Calculations on cubic V$_3$Fe in Pm-3n with DFT-r2SCAN yield an energy of formation of -0.06 eV/atom. With revTPSS, we obtain for YCu3P2 in P-3m1 (remark: doubtful: it includes the strain energy of another functional's geometry) an energy of formation of -0.61 eV/atom. With DFT-r2SCAN, we obtain for tetragonal In$_2$ZnGeN$_4$ in I-4 an energy of formation of -0.18 eV/atom. Calculations on trigonal In$_2$BSb$_3$ in P3m1 with DFT-PBEsol yield an energy of formation of 0.33 eV/atom.